According to r2SCAN+rVV10, (H3O)Ti2O3(HF)F3·2H2O [P21] (no spin) has a density of 2.46 g/cm³ and a cohesive energy of 4.46 eV/atom.
At the r2SCAN+rVV10 level, Hg4CdTeS4 [I-4] shows a density of 7.18 g/cm³, an energy above competing phases of 39 meV/atom and a cohesive energy of 2.21 eV/atom.